Computed values

* tetragonal Ca1 Ga2 Zn6 (P4/mmm, #123): r²SCAN ρλ along the worst axis 13.6 ×10⁻¹⁶ Ω m²
* monoclinic Al2 Y8 Zn1 (C2/m, #12): r²SCAN ρλ along the worst axis 49.7 ×10⁻¹⁶ Ω m², spin polarization P of the electric current -16 %
* tetragonal Ir4 Ni1 W5 (P4/mmm, #123): r²SCAN ρλ along the worst axis 19.1 ×10⁻¹⁶ Ω m²
* tetragonal C1 Sn1 Ti2 Zr1 (P4/mmm, #123): r²SCAN ρλ along the worst axis 51.6 ×10⁻¹⁶ Ω m²
* Pa2Os3Si (R-3m): r²SCAN ρλ along the worst axis 18.3 ×10⁻¹⁶ Ω m²
* Mn6FePt (P4/mmm): r²SCAN ρλ along the worst axis 18.1 ×10⁻¹⁶ Ω m², spin polarization P of the electric current 31 %
* orthorhombic Ce3 Ge4 Li4 (Immm, #71): r²SCAN ρλ along the worst axis 80.6 ×10⁻¹⁶ Ω m²
* tetragonal Ho1 Ni2 Si2 (I4/mmm, #139): r²SCAN ρλ along the worst axis 11.7 ×10⁻¹⁶ Ω m²
* trigonal Be8 Rh1 Ta3 (P3m1, #156): r²SCAN ρλ along the worst axis 29.1 ×10⁻¹⁶ Ω m²
* orthorhombic Ga1 La2 Pd9 (Cmmm, #65): r²SCAN ρλ along the worst axis 27.4 ×10⁻¹⁶ Ω m²
* monoclinic Nb2 Ru1 Si2 (C2/m, #12): r²SCAN ρλ along the worst axis 27.7 ×10⁻¹⁶ Ω m²
* rhombohedral Mn3 Ni1 Ta2 (R-3m, #166): r²SCAN ρλ along the worst axis 20.2 ×10⁻¹⁶ Ω m²
* orthorhombic Al2 Ga9 Sr3 (Immm, #71): r²SCAN ρλ along the worst axis 19.1 ×10⁻¹⁶ Ω m²
* tetragonal Cu3 Ga4 Ge1 Sr2 (P-4m2, #115): r²SCAN ρλ along the worst axis 27.6 ×10⁻¹⁶ Ω m²
* tetragonal Pd6 Sb1 Zr1 (P4/mmm, #123): r²SCAN ρλ along the worst axis 23.1 ×10⁻¹⁶ Ω m²
* ScRh5 (Cmmm): r²SCAN ρλ along the worst axis 12.7 ×10⁻¹⁶ Ω m²
* BaEuAg2 (Pmn21): r²SCAN ρλ along the worst axis 32.0 ×10⁻¹⁶ Ω m², spin polarization P of the electric current -12 %
* orthorhombic Sb3 Se1 Sn4 (Cmmm, #65): r2SCAN+rVV10 ρλ along the worst axis 14.7 ×10⁻¹⁶ Ω m²
* tetragonal Al4 Pd5 Ti1 (P4/mmm, #123): r²SCAN ρλ along the worst axis 18.4 ×10⁻¹⁶ Ω m²
* tetragonal Cu1 Ga1 Ge1 Zr1 (P4/nmm, #129): r²SCAN ρλ along the worst axis 12.9 ×10⁻¹⁶ Ω m²
* rhombohedral Ag2 La3 Mg7 (R-3m, #166): r²SCAN ρλ along the worst axis 18.6 ×10⁻¹⁶ Ω m²
* CaY2AgAu2Al3 (Amm2): r²SCAN ρλ along the worst axis 21.0 ×10⁻¹⁶ Ω m²
* orthorhombic Cr6 Ir1 Rh5 (Immm, #71): r²SCAN ρλ along the worst axis 9.17 ×10⁻¹⁶ Ω m²
* La2PtAu (P21/m): r²SCAN ρλ along the worst axis 15.6 ×10⁻¹⁶ Ω m²
* rhombohedral Pt4 Rh1 (R-3m, #166): r²SCAN ρλ along the worst axis 10.1 ×10⁻¹⁶ Ω m²
* SrRuO3 (R-3c): r²SCAN ρλ along the worst axis 25.1 ×10⁻¹⁶ Ω m², spin polarization P of the electric current -100 %
* orthorhombic Al1 Mg1 Zr3 (Cmcm, #63): r²SCAN ρλ along the worst axis 50.1 ×10⁻¹⁶ Ω m²
* hexagonal Ga1 Hf4 N2 P1 (P-6m2, #187): r²SCAN ρλ along the worst axis 36.3 ×10⁻¹⁶ Ω m²
* monoclinic Ir3 Pd1 Se8 (C2/m, #12): r2SCAN+rVV10 ρλ along the worst axis 27.3 ×10⁻¹⁶ Ω m²
* orthorhombic In3 Pd1 Sr4 (Pmm2, #25): r²SCAN ρλ along the worst axis 93.7 ×10⁻¹⁶ Ω m²
* tetragonal Cu4 Ni1 Zn4 (I4/mmm, #139): r²SCAN ρλ along the worst axis 7.86 ×10⁻¹⁶ Ω m²
* tetragonal In1 Ti6 Zn1 (P4/mmm, #123): r²SCAN ρλ along the worst axis 20.0 ×10⁻¹⁶ Ω m²